gaseous GeCl3I, name: trichloroiodogermane by binary-encounter-Bethe (BEB) theory on G0W0 levels//ωB97X-D3(BJ) (remark: not checked against measurements) -> electron-impact ionization rate coefficient (Maxwellian electrons, kT = 2 eV) 4.2e-16 m³/s, electron-impact ionization rate coefficient (Maxwellian electrons, kT = 3 eV) 3.8e-15 m³/s, electron-impact ionization rate coefficient (Maxwellian electrons, kT = 5 eV) 2.6e-14 m³/s, electron-impact ionization rate coefficient (Maxwellian electrons, kT = 10 eV) 1.4e-13 m³/s
F/a-Al2O3 at 7.2 F atoms nm⁻², F atom (bonded to C; F-C 1.35 Å) of intact adsorbed hexafluorobutadiene, areal coverage of 0.90 per square nanometer by PBEsol ΔSCF on r²SCAN+rVV10 geometries (remark: not checked against measurements; one small patch, and a learned potential made the glass; the surface is metastable, as it has a lower form) -> core-level F 1s binding-energy shift (relative to F bonded to C in gaseous C4F6, 1.35 Å from its heavy neighbour) 0.11 eV
zinc-blende GaAs [F-43m], C on As's site next to a vacancy of Ga, net spin 2 μB at charge -2 and 1 μB at charge -3 by DFT-HSE06 (remark: the pair isn't bound at some charges) -> mass-weighted displacement ΔQ between the charge states (-2/-3) 3.18 amu^½ Å, largest displacement of an atom between the charge states (-2/-3) 0.21 Å
3C-SiC [F-43m], O–B complex (O_C–B_Si), 3C polytype, charge +1, C3v symmetry, local vibrational mode: the only one, mostly of atoms other than the defect's B and O, 2-fold degenerate, in a phonon gap by DFT-r2SCAN (remark: its lab check passed, but had no case like this) -> harmonic wavenumber 700 cm-1, harmonic wavenumber (¹⁰B in place of ¹¹B at the defect's B) 702 cm-1
RhCl3* dissociation to RhCl2* + Cl* on Zn/Rh(111) with 15.9 Zn atoms/nm², cell cross-section 1.01 nm^2 by r²SCAN+rVV10//rev-vdW-DF2 (remark: the same calculation in rev-vdW-DF2 missed its lab check on clean surfaces' barriers; the energy of spin polarization is rev-vdW-DF2's; no saddle, as the path falls straight to the products; the slab's lower magnetic state isn't used; a reactant or product has no intact minimum) -> energy of the proposed path's top relative to the gas-phase reactant -1.87 eV
antipolar orthorhombic (Pbca) Hf0.5Zr0.5O2 with S on 1.56% of the anion sites, stress-free, Hf16Zr16O63S SQS supercell, one configuration by DFT (LDA) (remark: not checked against measurements) -> calculated band gap (counting any defect levels) 3.13 eV
a-InGaO (In:Ga = 3:1), O atom (bonded to 2 In and 2 Ga; 3.43 Å from the defect) at an O vacancy with one H 3.2 Å away (charge -1; as H on metal; the missing O was bonded to 4 In; the metals nearest to the vacant site are In at 1.8 Å, In at 1.8 Å, In at 2.4 Å, In at 3.8 Å and In at 3.8 Å) by DFT-r2SCAN (remark: such values missed their lab check; a learned potential made the glass; metals trap two of the electrons, and in HSE06 such forms are almost never as stable as charge +1) -> quadrupole coupling C_Q of ¹⁷O -2.58 MHz, field-gradient asymmetry η 0.19
reaction Cu(CF3C(O)CC(CF3)O)(cod)* → Cu(cod)* + CF3C(O)CC(CF3)O* on Al-terminated θ-CuAl2(001), cod: 1,5-cyclooctadiene by harmonic transition-state theory on rev-vdW-DF2 (remark: this method missed its lab check on barriers) -> log10 of the forward rate constant in s⁻¹ (200 °C) 11.0, log10 of the forward rate constant in s⁻¹ (300 °C) 11.3, log10 of the forward rate constant in s⁻¹ (400 °C) 11.5, log10 of the backward rate constant in s⁻¹ (300 °C, per site at unit coverages) 4.9
(0001) face of ruthenium with 25% of its hcp hollows filled by oxygen in a 2×2 superstructure, C atom (in C2H5Zn; bonded to 2 H, C and Zn) of reacted ZnEt2 (split into C2H5Zn (on Ru) and C2H5 (on Ru)), areal coverage of 0.57 per square nanometer by RPBE ΔSCF on r²SCAN+rVV10 geometries (remark: not checked against measurements; other products may be lower) -> core-level C 1s binding-energy shift (relative to C bonded to 2 H, C and Zn in gaseous ZnEt2, after adding the adsorbate-free surface's work function) -1.22 eV
H at an interstitial site in amorphous In-Ga-Mg oxide (In:Ga:Mg = 1:1:1 at. ratio), Ga–H configuration (1.55 Å), 2.40 Å between H and the closest O, charge state q = -1 by DFT-r2SCAN (remark: a learned potential made the glass; this method's wavenumbers just missed their lab check) -> highest harmonic wavenumber of H 1965 cm-1, Bader charge of H -0.40 e
NbF5(ads) → NbF4(ads) + F(ads) on NbSi2(10-12) (Si termination, I precoverage 5.2 nm⁻²), cell cross-section 1.53 nm^2 by harmonic transition-state theory on RPBE//rev-vdW-DF2 (remark: the saddle is mainly another motion than the bond's breaking; may be too fast, as any rise to the separated fragments isn't counted; the reactant is unbound in this method, so this means little) -> log10 of the forward rate constant in s⁻¹ (200 °C) 10.5, log10 of the forward rate constant in s⁻¹ (300 °C) 10.8, log10 of the forward rate constant in s⁻¹ (400 °C) 11.0
tetragonal (P42/nmc) Hf0.5Zr0.5O2 with Ba on 6.25% of the cation sites and Nb on 12.5% of the cation sites, stress-free, one quasi-random Hf13Zr13Nb4Ba2O64 cell by r²SCAN+rVV10 (remark: this method missed its lab check; the tetragonal cell is distorted, and is tetragonal only on average; the cell is held, and may deform if free) -> mean static permittivity (at fixed strain) 39.2, lowest principal static permittivity (at fixed strain) 19.5, middle principal static permittivity (at fixed strain) 38.9, highest principal static permittivity (at fixed strain) 59.2